Relaxed structures from a DFT study of an O vacancy near the interface of SiO2 on the polar faces of Al0.25Ga0.75N

They can include metastable forms and reference structures, such as a clean host or a free molecule. Learned potentials proposed many of the starting structures, and made any amorphous part.

A periodic cell (Al20Ga59H6N75O72Si33, charge +2), relaxed in r2SCAN:
265
Lattice="11.4786 0 0 -0.4415 11.4701 0 0.8757 -0.6175 24.9292" pbc="T T T"
N 8.434 7.226 0.459
N 2.211 8.898 0.462
N 4.553 11.104 0.559
N 9.336 4.203 0.66
N 6.171 4.94 0.723
N 3.226 5.766 0.702
N 0.095 6.496 0.688
N 5.355 7.979 0.671
N 1.815 0.465 0.834
N 7.156 1.95 0.835
N 0.965 3.445 0.826
N 10.685 9.622 0.825
N 7.726 10.362 0.79
N 10.304 1.176 0.903
N 4.063 2.741 0.92
Ga 7.962 5.454 1.225
Ga 10.228 7.767 1.208
Ga 4.027 9.347 1.205
Ga 6.731 0.129 1.311
Ga 3.675 0.897 1.287
Ga 11.085 4.747 1.318
Ga 1.851 7.075 1.262
Ga 7.156 8.561 1.28
Al 0.973 10.13 1.295
Al 0.526 1.708 1.433
Ga 8.942 2.44 1.379
Ga 2.717 4.021 1.406
Al 4.951 6.22 1.36
Al 9.412 10.904 1.42
Ga 5.84 3.214 1.474
N 7.967 5.507 3.215
N 1.906 7.072 3.243
N 10.212 7.783 3.189
N 7.091 8.544 3.225
N 4.035 9.285 3.2
N 1.03 10.049 3.199
N 6.705 0.146 3.266
N 3.656 0.913 3.261
N 0.56 1.704 3.3
N 8.904 2.463 3.323
N 2.741 4.055 3.34
N 11.105 4.749 3.263
N 4.938 6.275 3.262
N 9.373 10.854 3.291
N 5.841 3.261 3.387
Al 5.356 8.049 3.835
Ga 10.71 9.562 3.847
Ga 1.882 0.394 3.864
Ga 10.255 1.187 3.9
Ga 7.141 1.931 3.939
Ga 4.054 2.713 3.92
Ga 0.965 3.497 3.925
Ga 9.327 4.268 3.89
Al 6.253 5.031 3.893
Al 3.192 5.805 3.89
Ga 0.097 6.54 3.851
Ga 8.449 7.284 3.852
Al 2.313 8.821 3.865
Ga 7.587 10.333 3.883
Ga 4.505 11.082 3.887
N 5.346 8.099 5.749
N 1.872 0.409 5.815
N 10.248 1.187 5.838
N 9.383 4.28 5.84
N 6.259 5.033 5.797
N 3.157 5.819 5.799
N 0.122 6.517 5.831
N 8.458 7.318 5.804
N 2.335 8.805 5.796
N 10.705 9.582 5.802
N 7.546 10.378 5.841
N 7.121 1.906 5.887
N 4.047 2.715 5.865
N 0.932 3.515 5.863
N 4.526 11.076 5.857
Al 6.687 0.151 6.449
Ga 0.545 1.696 6.437
Ga 8.913 2.474 6.423
Ga 2.719 4.018 6.442
Al 11.118 4.766 6.429
Al 1.858 7.053 6.405
Ga 10.235 7.8 6.417
Al 4.072 9.325 6.423
Ga 0.992 10.097 6.43
Ga 9.35 10.858 6.399
Ga 3.638 0.91 6.457
Ga 5.823 3.248 6.462
Ga 8.028 5.536 6.456
Ga 4.939 6.319 6.45
Ga 7.112 8.573 6.452
N 11.114 4.746 8.325
N 1.863 7.042 8.326
N 4.107 9.305 8.344
N 9.344 10.86 8.34
N 6.673 0.173 8.352
N 3.609 0.961 8.42
N 0.574 1.661 8.386
N 8.908 2.474 8.357
N 2.755 3.975 8.396
N 7.996 5.531 8.404
N 4.989 6.327 8.443
N 10.21 7.823 8.371
N 7.078 8.552 8.424
N 0.997 10.164 8.424
N 5.793 3.295 8.453
Ga 10.239 1.186 8.928
Ga 0.056 6.534 8.934
Ga 2.331 8.834 8.914
Al 1.89 0.466 8.99
Ga 7.151 1.954 8.961
Al 4.042 2.725 8.967
Ga 0.96 3.473 9.007
Ga 9.345 4.258 9.002
Al 6.285 5.062 9.008
Ga 3.21 5.755 8.992
Ga 10.662 9.604 8.96
Ga 7.569 10.357 8.959
Ga 4.478 11.107 9.036
Ga 8.451 7.311 9.069
Al 5.366 8.085 9.093
N 10.216 1.216 10.844
N 1.894 0.479 10.939
N 4.052 2.743 10.864
N 9.35 4.209 10.935
N 6.319 5.061 10.94
N 11.581 6.559 10.878
N 2.291 8.8 10.919
N 7.587 10.381 10.887
N 7.181 1.973 10.959
N 0.927 3.398 10.954
N 3.146 5.792 10.985
N 8.484 7.32 11.028
N 10.671 9.647 10.951
N 4.447 11.058 11.009
N 5.313 8.129 11.064
Ga 5.825 3.26 11.229
Al 1.826 7.037 11.188
Ga 0.985 10.145 11.238
Ga 9.326 10.924 11.44
Ga 6.677 0.17 11.515
Al 0.476 1.637 11.509
Al 8.944 2.464 11.515
Ga 11.131 4.744 11.516
Ga 3.69 0.987 11.631
Ga 4.945 6.282 11.634
Ga 7.158 8.615 11.639
Ga 2.684 3.96 11.652
Ga 8.106 5.515 11.686
Ga 10.268 7.831 11.687
Al 3.958 9.348 11.719
O 11.639 1.093 13.135
O 9.203 2.278 13.226
H 2.629 3.844 13.165
H 10.528 8.021 13.183
O 6.829 0.05 13.312
O 11.182 5.103 13.295
O 4.164 1.343 13.382
O 5.148 5.899 13.403
O 7.456 9.032 13.406
O 3.298 9.363 13.375
O 8.494 5.411 13.496
O 9.453 -0.31 13.674
Si 10.209 1.202 13.869
Si 7.442 10.524 13.991
Si 9.917 5.341 14.238
O 3.2 7.09 14.735
Si 4.358 5.95 14.784
Si 3.341 8.699 14.846
Si 4.555 1.403 14.909
O 3.558 4.57 15.052
O 10.155 6.792 15.051
O 6.018 2.266 15.17
O 10.518 1.593 15.406
O 9.976 4.211 15.424
O 1.062 3.358 15.536
O 4.803 8.98 15.473
O 7.001 10.546 15.566
O 4.894 0.036 15.67
O 3.416 2.135 15.806
Si 11.003 3.056 15.936
Si 2.635 3.554 15.9
O 2.141 9.107 15.926
O 5.419 6.248 16.013
Si 5.47 10.313 16.078
Si 6.83 2.881 16.345
Si 9.943 7.494 16.427
O 8.772 8.615 16.708
O 11.089 8.875 16.741
O 8.173 2.366 16.966
O 6.235 4.086 17.11
Si 1.283 8.922 17.276
O 2.606 4.174 17.373
Si 5.88 5.667 17.434
O 10.718 2.965 17.543
O 9.86 6.424 17.615
Si 9.66 9.623 17.613
O 5.46 10.152 17.663
O 9.485 -0.397 17.876
O 7.227 6.297 18.095
O 1.416 7.519 18.072
Si 9.245 2.882 18.181
O 1.433 10.212 18.245
O 4.651 5.597 18.462
Si 3.398 4.574 18.704
Si 8.716 5.919 18.673
O 8.776 4.303 18.759
O 10.176 9.108 19.025
O 4.872 0.622 19.112
Si 5.36 10.761 19.148
Si 8.82 0.171 19.325
O 9.117 1.755 19.313
O 3.996 3.199 19.274
O 7.279 -0.149 19.441
O 2.392 1.115 19.545
O 2.315 5.39 19.57
Si 1.671 6.867 19.586
Si 1.963 -0.436 19.684
Si 3.896 1.698 19.852
O 4.865 9.495 20.042
O 9.089 6.6 20.087
O 2.749 7.854 20.238
O 11.742 6.685 20.378
O 11.562 10.907 20.384
Si 10.315 9.909 20.459
O 9.045 10.882 20.578
O 2.568 10.392 20.71
Si 3.535 9.109 20.886
Si 10.324 7.059 21.069
O 4.353 1.885 21.378
O 10.394 8.644 21.414
O 5.748 -0.236 22.061
O 3.705 8.765 22.448
O 10.015 6.387 22.518
Si 5.203 1.186 22.558
O 6.192 8.666 23.131
O 5.28 4.195 23.213
O 1.519 7.356 23.216
O 6.397 1.965 23.327
O 10.137 1.963 23.342
O 11.434 4.313 23.269
O 2.705 4.749 23.307
O 8.715 4.13 23.353
O 7.357 6.295 23.381
O 8.143 -0.525 23.53
O 1.485 0.95 23.469
O 4.654 6.633 23.515
O 8.775 8.371 23.475
Ga 5.96 10.393 23.521
O 10.275 10.422 23.524
Si 8.91 6.782 23.648
Si 2.611 8.448 23.62
O 1.882 9.923 23.628
O 4.055 0.702 23.666
Ga 6.957 3.749 23.711
Ga 1.148 5.608 23.674
Si 10.15 3.504 23.773
Si 4.153 5.112 23.83
Si 6.109 7.273 23.825
Ga 11.222 0.652 23.858
Si 8.818 9.899 23.947
Si 2.642 -0.001 24.002
H 7.997 1.307 24.738
H 1.869 2.814 24.729
H 11.513 9.106 24.733
H 5.022 2.171 24.835

A periodic cell (Al20Ga59H6N75O72Si33, charge +1, net moment 1 μB), relaxed in r2SCAN:
265
Lattice="11.4786 0 0 -0.4415 11.4701 0 0.8757 -0.6175 24.9292" pbc="T T T"
N 8.472 7.157 0.474
N 2.26 8.826 0.48
N 4.592 11.047 0.578
N 9.375 4.143 0.684
N 3.262 5.706 0.73
N 0.133 6.434 0.708
N 5.393 7.921 0.688
N 1.003 3.385 0.846
N 6.212 4.886 0.757
N 10.722 9.556 0.845
N 7.758 10.309 0.823
N 1.847 0.407 0.866
N 10.343 1.121 0.924
N 7.195 1.893 0.863
N 4.1 2.689 0.96
Ga 8.004 5.396 1.247
Ga 10.263 7.703 1.22
Ga 4.066 9.289 1.219
Ga 6.766 0.071 1.331
Ga 3.712 0.839 1.299
Ga 11.123 4.688 1.335
Ga 1.888 7.016 1.279
Ga 7.197 8.502 1.287
Al 1.013 10.065 1.296
Ga 8.982 2.38 1.397
Ga 2.752 3.965 1.431
Al 4.988 6.165 1.38
Al 9.452 10.845 1.429
Al 0.562 1.649 1.453
Ga 5.88 3.157 1.499
N 8.002 5.449 3.238
N 10.244 7.722 3.204
N 7.126 8.484 3.239
N 4.071 9.227 3.218
N 1.065 9.988 3.209
N 6.739 0.089 3.287
N 3.691 0.855 3.279
N 0.594 1.647 3.319
N 8.939 2.405 3.344
N 11.139 4.69 3.281
N 4.971 6.218 3.282
N 1.939 7.013 3.262
N 9.409 10.796 3.304
N 5.876 3.204 3.413
N 2.773 3.997 3.364
Al 5.392 7.992 3.849
Ga 1.917 0.334 3.873
Ga 10.29 1.126 3.915
Ga 4.087 2.654 3.937
Ga 0.998 3.439 3.943
Ga 9.361 4.21 3.909
Al 6.286 4.975 3.911
Al 3.225 5.748 3.906
Ga 0.129 6.482 3.864
Ga 8.482 7.226 3.869
Al 2.347 8.763 3.877
Ga 10.745 9.502 3.855
Ga 7.623 10.273 3.894
Ga 4.539 11.024 3.902
Ga 7.175 1.871 3.957
N 1.904 0.353 5.827
N 6.288 4.978 5.814
N 3.187 5.761 5.814
N 0.149 6.459 5.843
N 8.487 7.261 5.822
N 5.379 8.042 5.762
N 2.365 8.748 5.808
N 10.734 9.522 5.81
N 10.282 1.127 5.853
N 7.151 1.847 5.902
N 4.078 2.658 5.882
N 0.962 3.458 5.879
N 9.412 4.224 5.859
N 7.578 10.319 5.853
N 4.558 11.018 5.873
Ga 8.944 2.413 6.433
Al 11.149 4.709 6.445
Al 1.884 6.995 6.413
Ga 10.264 7.743 6.434
Al 4.103 9.268 6.434
Ga 1.019 10.042 6.437
Ga 9.38 10.796 6.415
Al 6.721 0.092 6.465
Ga 3.67 0.852 6.471
Ga 0.578 1.639 6.454
Ga 5.854 3.192 6.477
Ga 2.748 3.96 6.457
Ga 8.054 5.481 6.477
Ga 4.967 6.264 6.465
Ga 7.143 8.518 6.471
N 11.146 4.688 8.336
N 1.883 6.984 8.326
N 4.136 9.248 8.35
N 6.707 0.115 8.366
N 3.644 0.902 8.434
N 0.608 1.607 8.403
N 8.937 2.41 8.361
N 2.781 3.917 8.409
N 8.013 5.477 8.427
N 10.234 7.768 8.386
N 7.104 8.498 8.44
N 1.019 10.112 8.422
N 9.371 10.796 8.353
N 5.821 3.24 8.463
N 5.009 6.273 8.452
Ga 10.269 1.123 8.938
Ga 2.351 8.779 8.905
Al 1.922 0.405 8.998
Ga 7.18 1.899 8.975
Al 4.073 2.671 8.977
Ga 0.989 3.419 9.035
Ga 9.372 4.195 8.999
Al 6.295 5.009 9.03
Ga 3.228 5.701 9.001
Ga 0.077 6.478 8.95
Ga 10.691 9.546 8.986
Ga 7.6 10.299 8.989
Ga 4.515 11.045 9.046
Ga 8.475 7.261 9.095
Al 5.392 8.027 9.109
N 10.254 1.151 10.843
N 1.939 0.418 10.945
N 4.08 2.693 10.871
N 9.369 4.144 10.913
N 11.596 6.503 10.89
N 2.308 8.743 10.88
N 7.618 10.324 10.917
N 7.21 1.921 10.963
N 0.959 3.348 10.992
N 6.297 5.015 10.966
N 3.15 5.739 10.981
N 10.703 9.588 10.971
N 4.487 10.99 11.02
N 8.5 7.273 11.056
N 5.336 8.072 11.073
Al 1.838 6.99 11.185
Ga 5.856 3.203 11.263
Ga 1.017 10.085 11.267
Ga 6.712 0.122 11.548
Al 0.51 1.573 11.514
Al 8.98 2.405 11.519
Ga 11.131 4.69 11.539
Ga 9.361 10.867 11.486
Ga 3.739 0.931 11.61
Ga 2.717 3.919 11.673
Ga 8.104 5.444 11.656
Ga 4.93 6.243 11.675
Ga 10.293 7.768 11.73
Ga 7.173 8.567 11.683
Al 3.964 9.273 11.705
O 11.708 0.981 13.124
O 9.292 2.184 13.203
H 2.781 3.807 13.197
H 10.535 7.965 13.227
O 6.942 0.1 13.338
O 4.43 1.27 13.324
O 11.081 5.08 13.295
O 3.203 9.205 13.304
O 8.37 5.209 13.431
O 4.867 5.967 13.457
O 7.378 9.017 13.469
O 9.078 11.066 13.633
Si 10.282 1.109 13.864
Si 7.492 10.518 14.028
Si 9.777 5.238 14.224
Si 4.755 1.973 14.686
O 6.016 3.051 14.782
Si 3.392 9.095 14.912
Si 4.376 6.114 14.965
O 9.871 6.664 15.022
O 4.487 10.26 15.193
O 3.108 5.11 15.266
O 3.906 7.625 15.294
O 10.561 1.488 15.394
O 3.433 2.492 15.409
O 9.852 4.076 15.363
O 0.939 3.408 15.474
O 7.081 10.675 15.611
Si 10.913 2.994 15.915
Si 2.474 3.738 15.851
O 2.119 9.37 15.89
O 5.665 1.141 16.028
O 5.591 5.821 16.014
Si 8.856 7.257 16.131
Si 5.575 10.92 16.14
Si 6.563 2.663 16.294
O 9.097 8.861 16.321
O 8.049 2.378 16.799
O 11.328 10.03 16.928
Si 1.303 9.397 17.296
O 5.906 3.645 17.379
O 2.485 3.782 17.445
Si 9.812 9.771 17.439
O 10.6 2.888 17.504
Si 5.711 5.282 17.528
O 9.285 6.527 17.534
O 5.292 10.467 17.625
O 9.357 -0.391 17.822
O 1.198 7.92 18.017
Si 9.082 2.827 18.058
O 4.335 5.53 18.305
O 6.877 5.983 18.393
O 1.983 10.432 18.367
O 8.704 4.23 18.718
Si 3.104 4.56 18.7
Si 8.465 5.821 18.721
O 9.955 9.018 18.867
Si 8.725 0.147 19.245
O 8.915 1.742 19.223
O 1.978 5.561 19.249
Si 5.224 10.91 19.192
O 4.775 0.805 19.267
Si 1.47 7.085 19.413
O 7.188 -0.188 19.501
O 3.682 3.388 19.638
Si 2.019 -0.395 19.815
O 2.297 1.196 19.887
O 4.697 9.585 19.972
Si 3.786 1.841 20.073
O 8.944 6.462 20.128
O 2.611 7.921 20.19
O 11.552 10.675 20.183
O 11.597 6.844 20.285
Si 10.191 9.826 20.261
O 9.05 10.934 20.487
Si 3.434 9.125 20.885
Si 10.175 7.059 21.011
O 2.502 10.444 20.978
O 10.105 8.647 21.331
O 4.395 1.964 21.553
O 5.782 -0.25 22.095
O 3.716 8.658 22.41
O 10.023 6.374 22.497
Si 5.253 1.16 22.639
O 6.195 8.611 23.15
O 5.323 4.141 23.256
O 11.46 4.27 23.287
O 2.737 4.682 23.342
O 1.542 7.299 23.252
O 6.455 1.911 23.427
O 10.18 1.906 23.373
O 8.759 4.089 23.387
O 7.376 6.228 23.401
O 1.528 0.871 23.486
O 4.677 6.575 23.547
O 8.765 8.302 23.547
Ga 6.003 10.342 23.526
Si 2.664 8.369 23.623
O 10.326 10.34 23.593
O 7.746 10.885 23.552
O 4.111 0.631 23.741
Ga 7.003 3.709 23.746
Ga 1.179 5.555 23.684
Si 8.937 6.71 23.655
O 1.947 9.845 23.692
Si 10.19 3.449 23.795
Si 6.136 7.216 23.841
Ga 11.26 0.583 23.87
Si 4.186 5.051 23.857
Si 2.688 -0.07 24.03
Si 8.855 9.835 23.975
H 1.912 2.757 24.749
H 8.024 1.257 24.766
H 11.547 9.04 24.753
H 5.069 2.128 24.877

A periodic cell (Al20Ga59H6N75O72Si33, charge +2), relaxed in r2SCAN:
265
Lattice="11.4786 0 0 -0.4415 11.4701 0 0.8757 -0.6175 24.9292" pbc="T T T"
N 8.468 7.185 0.453
N 2.248 8.852 0.471
N 4.585 11.068 0.567
N 9.369 4.168 0.667
N 6.207 4.908 0.743
N 3.256 5.728 0.713
N 0.128 6.458 0.696
N 5.386 7.943 0.675
N 1.844 0.433 0.845
N 7.189 1.913 0.85
N 0.994 3.408 0.832
N 10.716 9.582 0.831
N 7.753 10.325 0.8
N 10.335 1.144 0.912
N 4.091 2.71 0.945
Ga 7.998 5.421 1.234
Ga 10.259 7.73 1.21
Ga 4.058 9.31 1.211
Ga 6.762 0.092 1.32
Ga 3.705 0.862 1.293
Ga 11.116 4.712 1.325
Ga 1.882 7.038 1.272
Ga 7.188 8.523 1.278
Al 1.004 10.093 1.289
Al 0.556 1.672 1.441
Ga 8.973 2.405 1.385
Ga 2.744 3.987 1.418
Al 4.98 6.186 1.368
Al 9.443 10.868 1.419
Ga 5.873 3.178 1.485
N 7.994 5.471 3.223
N 10.236 7.744 3.192
N 7.117 8.505 3.226
N 4.06 9.247 3.206
N 1.054 10.01 3.199
N 6.731 0.107 3.274
N 3.68 0.875 3.268
N 0.584 1.667 3.307
N 8.93 2.426 3.33
N 11.129 4.712 3.27
N 4.961 6.239 3.269
N 1.929 7.035 3.251
N 9.398 10.816 3.293
N 5.866 3.224 3.398
N 2.763 4.019 3.351
Al 5.381 8.012 3.837
Ga 10.735 9.524 3.847
Ga 1.905 0.354 3.865
Ga 10.279 1.147 3.902
Ga 7.165 1.892 3.941
Ga 4.076 2.675 3.921
Ga 0.987 3.459 3.929
Ga 9.351 4.231 3.896
Al 6.276 4.995 3.896
Al 3.214 5.769 3.895
Ga 0.12 6.504 3.855
Ga 8.473 7.247 3.856
Al 2.336 8.784 3.867
Ga 7.613 10.293 3.884
Ga 4.529 11.043 3.89
N 1.887 0.369 5.818
N 10.267 1.145 5.841
N 9.4 4.241 5.847
N 6.276 4.997 5.8
N 3.172 5.783 5.803
N 0.138 6.479 5.836
N 8.476 7.28 5.809
N 5.367 8.062 5.751
N 2.352 8.767 5.8
N 10.723 9.54 5.805
N 7.567 10.336 5.844
N 7.14 1.865 5.886
N 4.063 2.676 5.866
N 0.947 3.475 5.866
N 4.545 11.036 5.861
Al 6.708 0.11 6.447
Ga 0.561 1.657 6.439
Ga 8.931 2.431 6.42
Ga 2.733 3.98 6.437
Al 11.135 4.728 6.431
Ga 4.954 6.284 6.447
Al 1.872 7.017 6.408
Ga 10.252 7.761 6.424
Al 4.089 9.286 6.422
Ga 1.008 10.058 6.432
Ga 9.369 10.816 6.404
Ga 3.653 0.87 6.453
Ga 5.84 3.207 6.454
Ga 8.043 5.499 6.457
Ga 7.131 8.534 6.457
N 6.693 0.132 8.349
N 11.129 4.707 8.326
N 1.869 7.008 8.331
N 4.121 9.264 8.343
N 9.358 10.816 8.347
N 3.618 0.92 8.415
N 0.584 1.623 8.39
N 8.921 2.426 8.352
N 5.803 3.251 8.441
N 2.76 3.938 8.389
N 8.001 5.492 8.408
N 4.994 6.292 8.436
N 10.22 7.782 8.381
N 7.093 8.51 8.432
N 1.007 10.123 8.428
Ga 10.252 1.143 8.934
Al 4.05 2.689 8.947
Ga 0.065 6.493 8.939
Ga 2.345 8.799 8.916
Al 1.898 0.425 8.986
Ga 7.162 1.915 8.957
Ga 0.971 3.433 9.012
Ga 9.355 4.211 8.98
Al 6.28 5.019 8.991
Ga 3.216 5.715 8.982
Ga 10.674 9.561 8.971
Ga 7.583 10.315 8.965
Ga 4.495 11.07 9.018
Ga 8.462 7.27 9.08
Al 5.379 8.045 9.095
N 4.045 2.713 10.836
N 1.894 0.438 10.935
N 10.227 1.171 10.852
N 9.349 4.159 10.904
N 6.284 5.017 10.917
N 11.589 6.514 10.89
N 2.305 8.763 10.927
N 7.598 10.335 10.895
N 7.186 1.936 10.956
N 0.931 3.363 10.968
N 3.142 5.752 10.966
N 10.68 9.599 10.966
N 4.464 11.027 10.98
N 8.493 7.266 11.055
N 5.324 8.091 11.071
Ga 5.816 3.212 11.226
Al 1.835 7.001 11.174
Ga 0.995 10.104 11.249
Ga 6.685 0.133 11.512
Al 0.484 1.598 11.519
Al 8.949 2.423 11.513
Ga 11.117 4.703 11.501
Ga 9.335 10.881 11.454
Ga 3.695 0.95 11.582
Ga 8.064 5.44 11.618
Ga 4.928 6.245 11.626
Ga 2.696 3.926 11.65
Ga 10.284 7.782 11.709
Ga 7.167 8.574 11.658
Al 3.978 9.331 11.708
O 11.663 1.073 13.157
O 9.234 2.245 13.222
H 2.67 3.832 13.172
H 10.579 7.972 13.204
O 6.849 0.015 13.308
O 4.229 1.361 13.292
O 10.997 5.046 13.288
O 8.26 5.103 13.429
O 5.004 5.833 13.397
O 7.473 8.996 13.432
O 3.355 9.449 13.361
O 9.032 11.124 13.654
Si 10.227 1.163 13.876
Si 7.462 10.499 13.999
Si 9.678 5.131 14.167
O 3.182 7.218 14.745
Si 4.539 1.457 14.83
Si 4.251 6 14.788
Si 3.385 8.824 14.85
O 9.67 6.654 14.917
O 5.957 2.382 15.113
O 3.362 4.707 15.179
O 10.481 1.539 15.429
O 9.828 4.12 15.433
O 4.868 9.049 15.464
O 4.925 0.119 15.613
O 3.333 2.164 15.645
O 0.944 3.381 15.573
O 7.036 10.569 15.58
Si 2.528 3.542 15.915
O 2.256 9.345 15.921
Si 10.902 3.013 15.971
O 5.394 6.266 15.958
Si 5.485 10.404 16.073
Si 6.736 2.93 16.341
Si 9.451 7.315 16.285
O 9.199 8.854 16.434
O 11.422 10.028 16.894
O 8.059 2.387 16.978
O 6.121 4.103 17.148
Si 1.415 9.4 17.303
Si 5.736 5.687 17.41
O 2.549 3.915 17.467
Si 9.938 9.888 17.512
O 10.589 2.981 17.573
O 9.545 6.421 17.562
O 5.404 10.329 17.657
O 9.458 -0.306 17.864
O 1.243 7.912 18.009
O 7.04 6.335 18.146
Si 9.115 2.893 18.209
O 4.462 5.669 18.358
O 2.041 10.441 18.381
Si 3.246 4.638 18.711
Si 8.505 5.917 18.743
O 8.614 4.312 18.788
O 10.076 9.091 18.903
O 4.879 0.814 19.182
Si 5.295 10.887 19.163
Si 8.782 0.184 19.311
O 8.986 1.789 19.349
O 2.13 5.612 19.329
Si 1.526 7.108 19.441
O 7.253 -0.174 19.498
O 3.905 3.421 19.532
Si 2.097 -0.311 19.802
O 2.407 1.275 19.787
Si 3.915 1.871 19.997
O 4.738 9.611 20.003
O 8.963 6.622 20.101
O 11.613 6.797 20.231
O 2.584 8.033 20.215
O 11.608 10.822 20.167
Si 10.306 9.899 20.318
O 9.104 10.938 20.533
Si 3.463 9.201 20.919
Si 10.244 7.106 21.026
O 2.559 10.546 20.985
O 10.299 8.691 21.352
O 4.472 1.984 21.49
O 5.793 -0.236 22.092
O 3.724 8.705 22.43
O 10.017 6.391 22.468
Si 5.269 1.179 22.625
O 6.209 8.632 23.135
O 5.324 4.163 23.236
O 1.545 7.321 23.227
O 10.18 1.939 23.346
O 11.453 4.308 23.268
O 2.739 4.704 23.315
O 6.464 1.932 23.419
O 8.755 4.119 23.364
O 7.378 6.259 23.381
O 8.184 -0.561 23.534
O 1.519 0.901 23.467
O 4.676 6.597 23.525
O 8.793 8.333 23.492
Ga 6.001 10.359 23.53
Si 8.935 6.741 23.64
Si 2.652 8.399 23.625
O 10.32 10.379 23.565
O 4.095 0.675 23.699
Ga 7.001 3.732 23.74
Ga 1.187 5.575 23.681
O 1.93 9.875 23.67
Si 10.186 3.479 23.78
Si 4.185 5.072 23.841
Si 6.132 7.239 23.829
Ga 11.253 0.618 23.867
Si 2.681 -0.038 24.01
Si 8.855 9.862 23.956
H 1.903 2.778 24.736
H 11.541 9.068 24.739
H 8.017 1.276 24.753
H 5.056 2.148 24.862
